Simulation summary

melt-quenched amorphous InGaZnO4 (quench rate 3 K/ps), In atom (with a share of the trapped electrons; neighbours O at 2.18, 2.24, 2.40, 2.44 and 2.44 Å; nearest metal Ga at 2.64 Å; 4.46 Å from the defect) at interstitial H (charge -1; as a hydroxyl; nearest metals Ga at 2.4 Å, Zn at 2.6 Å, Ga at 2.6 Å, In at 2.7 Å and In at 2.9 Å) / LAK ΔSCF on r²SCAN geometries (remark: not checked against measurements; a learned potential made the glass; metals trap two of the electrons, and in HSE06 such forms are almost never as stable as charge +1; includes a lasting rearrangement of the glass; without the cell's charged background, about 0.2 eV higher per unit of positive charge) / EB(In 3d) − ⟨EB(In 3d, defect-free film)⟩: -0.02 eV
amorphous In-Ga-Zn-O (In:Ga:Zn = 1:3:6), In atom (with a share of the trapped electrons; neighbours O at 2.17, 2.17, 2.18 and 2.35 Å; nearest metal Zn at 2.91 Å; 5.68 Å from the defect) at interstitial H (charge -1; as a hydroxyl; nearest metals Ga at 2.3 Å, Zn at 2.4 Å, Zn at 2.7 Å, Zn at 2.8 Å and In at 3.0 Å) / r²SCAN ΔSCF (remark: not checked against measurements; a learned potential made the glass; metals trap two of the electrons, and in HSE06 such forms are almost never as stable as charge +1; without the cell's charged background, about 0.2 eV higher per unit of positive charge) / EB(In 3d) − ⟨EB(In 3d, defect-free film)⟩: -0.61 eV
bixbyite In2O3 in Ia-3, C replacing O paired with the H interstitial, charge +1, atom: In with 1 C at 2.09 Å and 5 O at 2.11 to 2.57 Å, 2.1 Å from the defect / r²SCAN ΔSCF (remark: such values missed their lab check, which had only other elements) / In 3d core-level shift relative to the same site in the perfect crystal: 0.02 eV / In 3d core-level shift with respect to the site-averaged pristine bulk value: 0.04 eV / initial-state term of ΔEB(In 3d) (defective minus perfect crystal, same site): 0.28 eV / final-state contribution to the In 3d core-level shift relative to the same site in the perfect crystal: -0.26 eV
amorphous In-Ga-Zn oxide (In:Ga:Zn = 3:1:1), In atom (with a share of the trapped electrons; neighbours O at 2.14, 2.21 and 2.26 Å; nearest metal Ga at 3.13 Å; 1.3 Å from the defect) at an O vacancy (charge 0; the missing O was bonded to 2 In and 1 Zn; nearest metals In at 1.3 Å, In at 2.2 Å, Zn at 2.8 Å, Ga at 3.2 Å and In at 3.5 Å) / HSE06 ΔSCF on r²SCAN geometries (remark: not checked against measurements; a learned potential made the glass; includes a lasting rearrangement of the glass) / EB(In 3d) − ⟨EB(In 3d, defect-free film)⟩: -0.22 eV
amorphous In-Zn oxide (In:Zn = 2:1), In atom (with a share of the trapped electrons; neighbours O at 2.09, 2.20 and 2.33 Å; nearest metal In at 3.11 Å; 2.05 Å from the defect) at an O vacancy holding one H (charge -1; as H on metal; the missing O was bonded to 3 In; nearest metals In at 2.0 Å, In at 2.0 Å, In at 2.2 Å, In at 3.3 Å and In at 3.8 Å) / HSE06 ΔSCF on r²SCAN geometries (remark: not checked against measurements; a learned potential made the glass; the structure isn't a minimum in HSE06; it may ionize in a larger cell; metals trap two of the electrons, and in HSE06 such forms are almost never as stable as charge +1; includes a lasting rearrangement of the glass; without the cell's charged background, about 0.2 eV higher per unit of positive charge) / EB(In 3d) − ⟨EB(In 3d, defect-free film)⟩: -0.40 eV
amorphous indium-zinc oxide (1:5 In:Zn), In atom (neighbours O at 2.12, 2.17, 2.20 and 2.33 Å; H at 1.73 Å; nearest metal Zn at 3.02 Å; 1.73 Å from the defect) at an O vacancy holding one H (charge -1; as H on metal; the missing O was bonded to 3 In; nearest metals In at 2.1 Å, In at 2.1 Å, In at 2.3 Å, In at 3.5 Å and Zn at 3.5 Å) / LAK ΔSCF on r²SCAN geometries (remark: not checked against measurements; a learned potential made the glass; it may ionize in a larger cell; metals trap two of the electrons, and in HSE06 such forms are almost never as stable as charge +1; without the cell's charged background, about 0.2 eV higher per unit of positive charge) / EB(In 3d) − ⟨EB(In 3d, defect-free film)⟩: -0.07 eV
monoclinic HfO2 in P21/c, In on Hf's site next to a vacancy of O, charge -1, on the O site with 3 Hf at 2.04 to 2.14 Å, atom: In with 4 O at 2.18 to 2.45 Å, part of the defect / r²SCAN ΔSCF (remark: such values missed their lab check, which had only other elements) / In 3d BE shift referenced to the indium-on-hafnium defect with charge -1: -0.24 eV / In 3d initial-state CLS vs. In_Hf (q = -1): 0.17 eV / final-state component of the In 3d CLS (vs. In_Hf with q = -1): -0.41 eV
amorphous In-Ga-Zn-O (In:Ga:Zn = 2:1:3), In atom (neighbours O at 2.14, 2.19, 2.21 and 2.27 Å; H at 1.84 Å; nearest metal Ga at 3.13 Å; 1.84 Å from the defect) at an O vacancy holding one H (charge +1; as H on metal; the missing O was bonded to 2 In, 1 Ga and 1 Zn; nearest metals In at 2.1 Å, In at 2.3 Å, Ga at 2.3 Å, Zn at 3.0 Å and Zn at 3.4 Å) / LAK ΔSCF on r²SCAN geometries (remark: not checked against measurements; a learned potential made the glass; without the cell's charged background, about 0.2 eV higher per unit of positive charge) / EB(In 3d) − ⟨EB(In 3d, defect-free film)⟩: 0.24 eV
amorphous In-Ga-Zn-O (In:Ga:Zn = 4:2:3), In atom (neighbours O at 2.07, 2.11, 2.12 and 2.13 Å; H at 1.89 Å; nearest metal In at 3.25 Å; 1.89 Å from the defect) at an O vacancy holding one H (charge +1; as H on metal; the missing O was bonded to 3 In and 1 Zn; nearest metals In at 2.1 Å, In at 2.3 Å, Zn at 2.4 Å, In at 2.7 Å and Zn at 3.1 Å) / r²SCAN ΔSCF (remark: not checked against measurements; a learned potential made the glass; without the cell's charged background, about 0.2 eV higher per unit of positive charge) / EB(In 3d) − ⟨EB(In 3d, defect-free film)⟩: -0.08 eV
amorphous indium-gallium oxide (3:1 In:Ga), In atom (neighbours O at 2.09, 2.15, 2.17, 2.24 and 2.39 Å; H at 1.82 Å; nearest metal In at 3.20 Å; 1.82 Å from the defect) at interstitial H (charge -1; as H on metal; nearest metals In at 1.8 Å, In at 1.9 Å, Ga at 2.8 Å, Ga at 3.0 Å and Ga at 3.7 Å) / LAK ΔSCF on r²SCAN geometries (remark: not checked against measurements; a learned potential made the glass; usually not the lowest form at this charge; without the cell's charged background, about 0.2 eV higher per unit of positive charge) / EB(In 3d) − ⟨EB(In 3d, defect-free film)⟩: -0.48 eV
amorphous In-Ga-Zn oxide (In:Ga:Zn = 5:1:3), In atom (neighbours O at 2.05, 2.11, 2.13, 2.14 and 2.28 Å; nearest metal Zn at 3.13 Å), defect-free, quenched sample 3 / HSE06 ΔSCF on r²SCAN geometries (remark: not checked against measurements; a learned potential made the glass) / EB(In 3d) − ⟨EB(In 3d, defect-free film)⟩: -0.17 eV
amorphous In-Ga-Zn oxide (In:Ga:Zn = 1:2:1), In atom (with a share of the trapped electrons; neighbours O at 2.07, 2.11, 2.20, 2.23 and 2.32 Å; nearest metal In at 2.76 Å; 2.04 Å from the defect) at an O vacancy (charge 0; the missing O was bonded to 3 In; nearest metals In at 1.8 Å, In at 2.0 Å, In at 2.6 Å, Ga at 3.4 Å and Ga at 4.0 Å) / r²SCAN ΔSCF (remark: not checked against measurements; a learned potential made the glass; includes a lasting rearrangement of the glass) / EB(In 3d) − ⟨EB(In 3d, defect-free film)⟩: -0.93 eV
amorphous InGa3Zn2O8 with an amorphous Al2O3 overlayer, In atom (bonded to 5 O at 2.04 to 2.30 Å; 2.8 Å from the defect's centre; 2.4 Å into the amorphous InGa3Zn2O8 from the interface) at an O vacancy with added 2 H (charge +2; 0.9 Å into the amorphous InGa3Zn2O8 from the interface) in a stack / PBEsol ΔSCF on HSE06 geometries (remark: atoms' shifts narrowly missed their lab check; one small model of the interface; includes a wider rearrangement of the stack) / In 3d CLS vs. the same atom with the defect absent: 0.36 eV / initial-state contribution to the In 3d core-level shift relative to the same atom without the defect: 0.40 eV / final-state component of the In 3d CLS vs. the same atom in the defect-free cell: -0.04 eV
amorphous indium-zinc oxide (5:1 In:Zn), In atom (neighbours O at 2.07, 2.12, 2.12 and 2.28 Å; H at 1.98 and 2.10 Å; nearest metal Zn at 3.14 Å; 1.98 Å from the defect) at an O vacancy holding two H (charge 0; as two H on metals; the missing O was bonded to 3 In; nearest metals In at 2.0 Å, In at 2.1 Å, In at 2.3 Å, In at 2.8 Å and In at 3.3 Å) / HSE06 ΔSCF on r²SCAN geometries (remark: not checked against measurements; a learned potential made the glass) / EB(In 3d) − ⟨EB(In 3d, defect-free film)⟩: 0.29 eV
amorphous In-Ga-Zn oxide (In:Ga:Zn = 3:1:2), In atom (with a share of the trapped electrons; neighbours O at 2.23, 2.34, 2.36 and 2.60 Å; nearest metal In at 3.09 Å; 1.5 Å from the defect) at an O vacancy holding one H (charge -1; as H on metal; the missing O was bonded to 3 In; nearest metals In at 1.5 Å, In at 2.2 Å, Ga at 2.5 Å, In at 2.7 Å and In at 3.5 Å) / LAK ΔSCF on r²SCAN geometries (remark: not checked against measurements; a learned potential made the glass; it may ionize in a larger cell; metals trap two of the electrons, and in HSE06 such forms are almost never as stable as charge +1; includes a lasting rearrangement of the glass; without the cell's charged background, about 0.2 eV higher per unit of positive charge) / EB(In 3d) − ⟨EB(In 3d, defect-free film)⟩: -0.26 eV
amorphous In-Ga-Zn oxide (In:Ga:Zn = 2:3:1), In atom (with a share of the trapped electrons; neighbours O at 2.08, 2.15 and 2.20 Å; nearest metal Ga at 2.75 Å; 1.77 Å from the defect) at an O vacancy (charge 0; the missing O was bonded to 1 In and 3 Ga; nearest metals In at 1.8 Å, Ga at 2.0 Å, Ga at 2.3 Å, Ga at 2.3 Å and Zn at 3.5 Å) / r²SCAN ΔSCF (remark: not checked against measurements; a learned potential made the glass) / EB(In 3d) − ⟨EB(In 3d, defect-free film)⟩: -0.92 eV
amorphous In-Ga-Zn-O (In:Ga:Zn = 2:1:1), In atom (neighbours O at 2.06, 2.16, 2.17 and 2.21 Å; H at 1.78 Å; nearest metal Zn at 3.09 Å; 1.78 Å from the defect) at interstitial H (charge -1; as H on metal; nearest metals In at 1.8 Å, In at 2.3 Å, Zn at 2.4 Å, Zn at 3.0 Å and Zn at 3.1 Å) / LAK ΔSCF on r²SCAN geometries (remark: not checked against measurements; a learned potential made the glass; usually not the lowest form at this charge; without the cell's charged background, about 0.2 eV higher per unit of positive charge) / EB(In 3d) − ⟨EB(In 3d, defect-free film)⟩: -0.09 eV
amorphous In-Ga-Zn-O (In:Ga:Zn = 3:2:1), In atom (with a share of the trapped electrons; neighbours O at 2.15, 2.22, 2.26, 2.27 and 2.30 Å; nearest metal In at 2.81 Å; 2.7 Å from the defect) at interstitial H (charge -1; as a hydroxyl; nearest metals Zn at 2.3 Å, Ga at 2.5 Å, In at 2.7 Å, In at 2.7 Å and In at 2.7 Å) / HSE06 ΔSCF on r²SCAN geometries (remark: not checked against measurements; a learned potential made the glass; it may ionize in a larger cell; metals trap two of the electrons, and in HSE06 such forms are almost never as stable as charge +1; includes a lasting rearrangement of the glass; without the cell's charged background, about 0.2 eV higher per unit of positive charge) / EB(In 3d) − ⟨EB(In 3d, defect-free film)⟩: -0.62 eV
amorphous In-Ga-Zn oxide (In:Ga:Zn = 1:3:2), In atom (with a share of the trapped electrons; neighbours O at 2.08, 2.15, 2.25 and 2.36 Å; nearest metal In at 2.91 Å; 1.89 Å from the defect) at an O vacancy (charge 0; the missing O was bonded to 2 In, 1 Ga and 1 Zn; nearest metals In at 1.8 Å, In at 1.9 Å, Ga at 2.2 Å, Zn at 2.5 Å and Ga at 3.6 Å) / r²SCAN ΔSCF (remark: not checked against measurements; a learned potential made the glass) / EB(In 3d) − ⟨EB(In 3d, defect-free film)⟩: -0.39 eV
amorphous In-Ga oxide (In:Ga = 1:1), nearest metal to an H on metal at interstitial H (charge -1) / r²SCAN ΔSCF (remark: not checked against measurements; a learned potential made the glass; without the cell's charged background, about 0.2 eV higher per unit of positive charge; some sites include a lasting rearrangement of the glass; most sites probably have a lower form) / lowest In 3d binding energy shift among 6 In sites with respect to the In average in the defect-free film: -0.77 eV / In 3d core-level shift (CLS) from the mean In 3d BE of the defect-free film, maximum across the 6 sites that are In: 0.15 eV
amorphous Al2O3 on amorphous In3GaZn2O8, In atom (bonded to 4 O at 2.08 to 2.12 Å; 4.0 Å from the defect's centre; 0.8 Å into the amorphous Al2O3 from the interface) at an O vacancy with added H (charge +3; 2.2 Å into the amorphous In3GaZn2O8 from the interface) in a stack / HSE06 ΔSCF (remark: atoms' shifts narrowly missed their lab check; one small model of the interface; includes a wider rearrangement of the stack; atoms move off their sites; the passivant doesn't stay bonded at the defect; includes this model's interface dipole) / In 3d XPS peak shift toward higher binding energy from the average position inside the amorphous In3GaZn2O8 before the defect is introduced: 1.66 eV
amorphous InGaZnO4 with an amorphous Al2O3 overlayer, In atom (bonded to 4 O at 2.08 to 2.16 Å and 1 F at 2.30 Å; bonded to the added F; 0.6 Å into the amorphous Al2O3 from the interface) at an O vacancy with added F (charge +1; 2.3 Å into the amorphous Al2O3 from the interface) in a stack / HSE06 ΔSCF (remark: atoms' shifts narrowly missed their lab check; one small model of the interface) / In 3d CLS vs. the same atom with the defect absent: 0.45 eV
CuAu-type In0.5Ga0.5As, As antisite on the Ga site, In and Ga in alternate (001) planes (the real alloy is mostly random), charge +2, atom: In with 4 As at 2.61 to 2.68 Å, 4.2 Å from the defect / r²SCAN ΔSCF (remark: such values missed their lab check, which had only other elements; one k-point can split like atoms by about 0.3 eV) / In 3d core-level shift relative to the perfect crystal: 0.47 eV / In 3d BE shift due to initial-state effects, relative to the perfect lattice: 0.48 eV / ΔEB(In 3d) due to final-state effects (vs. the pristine host): -0.01 eV
amorphous InGaZnO4 with an amorphous SiO2 overlayer, In atom (bonded to 4 O at 2.03 to 2.49 Å and 1 N at 2.09 Å; bonded to the added N; at the interface) at an O vacancy with added N (charge -1; 0.9 Å into the amorphous InGaZnO4 from the interface) in a stack / PBEsol ΔSCF on HSE06 geometries (remark: atoms' shifts narrowly missed their lab check; one small model of the interface) / In 3d CLS vs. the same atom with the defect absent: -0.81 eV / initial-state contribution to the In 3d core-level shift relative to the same atom without the defect: -0.69 eV / final-state component of the In 3d CLS vs. the same atom in the defect-free cell: -0.12 eV